Simulation summary

Sr2In2O5 (Pnma); r2SCAN; B_0 111 GPa